We ran r2SCAN on Cs4Bi3Cl3 (space group Cm) and found that its V/N is 49.6 Å3/atom.